With r²SCAN, we obtain for β-phase Ga₂O₃ (C2/m) at a doping level of 3.2×10²¹ cm⁻³ (Sn substituting for 8.33% of the Ga atoms) (periodic array of neutral dopants, site beside 6 O, at the undoped r2SCAN lattice, site symmetry m) (remark: not checked against measurements) a lattice strain along a if the cell were freed of 1.522 %, a lattice strain along b if the cell were freed of 1.384 %, a lattice strain normal to a and b if the cell were freed of 1.120 %, a linear lattice strain per dopant density of 4.23 Å³ and a theoretical change in the band gap from the dopants' lattice strain alone of -0.320 eV. With r²SCAN, we obtain for F-substituted beta-Ga₂O₃ (C2/m, O-site fraction 1.67%, dopant concentration 9.5×10²⁰ cm⁻³) (periodic array of neutral dopants, site beside 3 Ga (1 of them tetrahedral), at the undoped r2SCAN lattice, site symmetry m) (remark: not checked against measurements; another form is close in energy, and other methods may prefer it) a lattice strain along a if the cell were freed of 0.171 %, a lattice strain along b if the cell were freed of 0.272 %, a lattice strain normal to a and b if the cell were freed of 0.290 %, a linear lattice strain per dopant density of 2.57 Å³ and a theoretical change in the band gap from the dopants' lattice strain alone of -0.059 eV. With r²SCAN, we obtain for Sb-substituted beta-Ga₂O₃ (C2/m, Ga-site fraction 2.5%, dopant concentration 9.5×10²⁰ cm⁻³) (periodic array of neutral dopants, site beside 6 O, at the undoped r2SCAN lattice, site symmetry m) (remark: not checked against measurements) a lattice strain along a if the cell were freed of 0.482 %, a lattice strain along b if the cell were freed of 0.560 %, a lattice strain normal to a and b if the cell were freed of 0.324 %, a linear lattice strain per dopant density of 4.78 Å³ and a theoretical change in the band gap from the dopants' lattice strain alone of -0.108 eV. Calculations on β-phase Ga₂O₃ (C2/m) at a doping level of 3.2×10²¹ cm⁻³ (F substituting for 5.56% of the O atoms) (periodic array of neutral dopants, site beside 3 Ga (1 of them tetrahedral), at the undoped r2SCAN lattice, site symmetry m) with r²SCAN (remark: not checked against measurements; another form is close in energy, and other methods may prefer it) yield a lattice strain along a if the cell were freed of 0.576 %, a lattice strain along b if the cell were freed of 0.808 %, a lattice strain normal to a and b if the cell were freed of 0.903 %, a linear lattice strain per dopant density of 2.40 Å³ and a theoretical change in the band gap from the dopants' lattice strain alone of -0.183 eV.